Calculated properties

According to HSE06 ΔSCF on r2SCAN geometries, an In atom (neighbours O at 2.19, 2.20, 2.20, 2.29 and 2.63 Å; H at 1.76 Å; nearest metal Zn at 3.03 Å; 1.76 Å from the defect) at an O vacancy holding two H (charge 0; as two H on metals; the missing O was bonded to 2 In and 2 Zn; nearest metals In at 2.0 Å, Zn at 2.0 Å, Zn at 2.2 Å, In at 2.7 Å and Ga at 3.3 Å) in amorphous InGaZnO4 generated with a cooling rate of 3 K/ps (remark: not checked against measurements; a learned potential made the glass) has a ΔEB(In 3d) with respect to the pristine-film In average of 0.47 eV.